Relaxed structures from a DFT study of a free-standing 2.3 nm diameter [110] nanowire of Au (Fm-3m); 69 atoms per repeat

They can include metastable forms, forms that only their symmetry keeps from distorting, and reference structures, such as a clean host or a free molecule. Many lattices were held, and may come from another functional.

A wire (69 Au atoms), relaxed in PBEsol:
69
Lattice="2.9184 0 0 0 34.3 0 0 -17.15 29.7047" pbc="T F F"
Au 0 5.479 5.4
Au 1.459 7.864 5.392
Au 0 10.264 5.389
Au 1.459 12.656 5.439
Au 1.459 3.091 5.68
Au 0 15.047 5.701
Au 1.459 6.164 7.82
Au 0 8.604 7.789
Au 1.459 11.039 7.812
Au 1.459 1.234 7.912
Au 0 3.719 7.94
Au 0 13.482 7.916
Au 1.459 16.093 7.868
Au 1.459 9.417 10.147
Au 0 16.937 10.107
Au 1.459 -0.415 10.244
Au 0 2.029 10.224
Au 1.459 4.515 10.227
Au 0 6.968 10.164
Au 0 11.884 10.176
Au 1.459 14.394 10.184
Au 1.459 17.735 12.37
Au 1.459 7.778 12.513
Au 0 10.244 12.493
Au 1.459 12.733 12.492
Au 0 15.229 12.472
Au 0 0.437 12.578
Au 1.459 2.86 12.567
Au 0 5.318 12.55
Au 1.459 -1.902 12.739
Au 0 18.521 14.621
Au 1.459 11.047 14.824
Au 0 13.533 14.805
Au 1.459 16.011 14.782
Au 1.459 1.139 14.923
Au 0 3.617 14.9
Au 1.459 6.103 14.881
Au 0 8.575 14.852
Au 0 -1.371 15.084
Au 1.459 19.052 16.966
Au 1.459 14.29 17.138
Au 0 16.713 17.127
Au 0 1.921 17.233
Au 1.459 4.417 17.213
Au 0 6.906 17.211
Au 1.459 9.372 17.192
Au 0 11.832 17.154
Au 1.459 -0.585 17.335
Au 1.459 2.756 19.52
Au 0 5.266 19.529
Au 0 10.182 19.541
Au 1.459 12.635 19.478
Au 0 15.121 19.481
Au 1.459 17.565 19.46
Au 0 0.213 19.598
Au 1.459 7.733 19.557
Au 1.459 1.057 21.837
Au 0 3.668 21.789
Au 0 13.431 21.765
Au 1.459 15.916 21.792
Au 1.459 6.111 21.892
Au 0 8.546 21.916
Au 1.459 10.986 21.885
Au 0 2.103 24.004
Au 1.459 14.059 24.024
Au 1.459 4.494 24.266
Au 0 6.886 24.315
Au 1.459 9.286 24.313
Au 0 11.671 24.304

A wire (69 Au atoms), relaxed in r2SCAN:
69
Lattice="2.9184 0 0 0 34.3 0 0 -17.15 29.7047" pbc="T F F"
Au 0 5.441 5.246
Au 1.459 7.849 5.208
Au 0 10.273 5.222
Au 1.459 12.692 5.285
Au 1.459 3.018 5.564
Au 0 15.109 5.615
Au 1.459 6.133 7.72
Au 0 8.596 7.68
Au 1.459 11.061 7.707
Au 1.459 1.121 7.808
Au 0 13.53 7.848
Au 1.459 16.226 7.783
Au 0 3.655 7.858
Au 0 17.093 10.043
Au 0 6.949 10.098
Au 1.459 9.429 10.081
Au 0 11.925 10.118
Au 1.459 14.487 10.128
Au 1.459 -0.552 10.172
Au 0 1.931 10.155
Au 1.459 4.458 10.17
Au 1.459 17.914 12.323
Au 0 15.334 12.443
Au 0 0.338 12.545
Au 1.459 2.787 12.532
Au 0 5.281 12.524
Au 1.459 7.767 12.48
Au 0 10.266 12.463
Au 1.459 12.792 12.458
Au 1.459 -2.037 12.708
Au 0 18.68 14.606
Au 1.459 11.082 14.823
Au 0 13.602 14.801
Au 1.459 16.116 14.777
Au 1.459 1.034 14.928
Au 0 3.548 14.904
Au 1.459 6.068 14.882
Au 0 8.575 14.852
Au 0 -1.53 15.099
Au 1.459 19.187 16.997
Au 1.459 4.358 17.247
Au 0 6.884 17.241
Au 1.459 9.383 17.224
Au 0 11.869 17.181
Au 1.459 14.363 17.173
Au 0 16.812 17.159
Au 0 1.816 17.262
Au 1.459 -0.764 17.382
Au 1.459 12.692 19.534
Au 0 15.219 19.549
Au 1.459 17.702 19.532
Au 1.459 2.663 19.576
Au 0 5.225 19.587
Au 1.459 7.721 19.624
Au 0 10.201 19.607
Au 0 0.057 19.662
Au 0 13.495 21.847
Au 1.459 0.924 21.921
Au 0 3.62 21.856
Au 1.459 16.029 21.897
Au 1.459 6.089 21.998
Au 0 8.554 22.025
Au 1.459 11.017 21.985
Au 0 2.041 24.09
Au 1.459 14.132 24.14
Au 1.459 4.458 24.419
Au 0 6.877 24.483
Au 1.459 9.301 24.496
Au 0 11.709 24.459
